First-principles data

crystal	system	functional	remark	result
fluorinated rutile SnO2(110) slab with 9.3 surface F per nm²	ligand transfer F* + SiCl4 → Cl* + SiFCl3, which hands Cl to a top Sn atom (originally bonded to 5 O and 1 F), in-plane supercell area: 1.29 nm2	RPBE//r2SCAN+rVV10	not checked against measurements; sensitive to the slab's thickness	adsorption energy before reaction (negative if bound) 0.29 eV; reaction energy (from the separated reactants to the separated products) -0.54 eV; reaction energy (from the separated reactants to the adsorbed products, before desorption) -0.29 eV; desorption energy of the gaseous product -0.25 eV
F-terminated β-Ga2O3(010) (11.6 F/nm²)	ligand transfer F* + AlCl(CH3)2 → Cl* + AlF(CH3)2, which hands Cl to a top Ga atom (originally bonded to 3 F and 2 O; already with 1 Cl in place of as many F), in-plane supercell area: 1.37 nm2	r2SCAN+rVV10	not checked against measurements; the surface is metastable, as it has a lower form	adsorption energy before reaction (negative if bound) -2.15 eV